* CaAu2Al [R-3m], (11-20) surface, 8.9 Å film: PBEsol work function 4.04 eV
* ScBiO3 [P21/c], (001) surface, 7.5 Å film: r2SCAN surface energy 0.48 J/m2
* strontium calcium oxide Sr5CaO6 [C2/m], P(O) defect (site 2 of 2), site fraction 1/24: HSE06 (remark: doubtful: two programs disagree under PBEsol) largest spin moment on one atom 0.584 μB
* Zn25Cd2 intermetallic [P1], middle impurity pair: r2SCAN (remark: doubtful: the reference from which the result counts may be unsound) interaction energy of the pair (negative for attraction) -0.121 eV
* wurtzite AlP [P63mc], (11-20) surface, 7.7 Å film: PBEsol ionization potential 5.88 eV
* TaRu5 intermetallic [P-62m]: SG4 (remark: doubtful: it includes the strain energy of another functional's geometry) formation energy -0.08 eV/atom
* Cu2RhTi3 intermetallic [P4/mmm]: r2SCAN magnetic moment 0.23 μB/atom
* La5GaAl2 intermetallic [I4/mcm], neutral V(Ga) defect, 32 atoms/cell: HSE06 density of states within about 0.4 eV of the Fermi level 0.774 states/eV per atom
* nickel rhenium oxide NiRe2O8 [P-3m1]: DD-r2SCANH theoretical widest gap near the Fermi level 5.960 eV, theoretical gap between filled and empty levels 5.960 eV, largest spin moment on one atom 1.794 μB
* U3Si [I4/mcm]: r2SCAN+D3(BJ)-ATM density of states within about 0.2 eV of the Fermi level 1.848 states/eV per atom
* BaYPd2Ga2 [P-3m1], (11-20) surface, 9.0 Å film: PBEsol density of states within about 0.2 eV of the Fermi level 0.779 states/eV per atom
* cesium cadmium nickel fluoride Cs2CdNiF6 [Fm-3m]: r2SCAN (remark: not the ground state) magnetic moment 0.20 μB/atom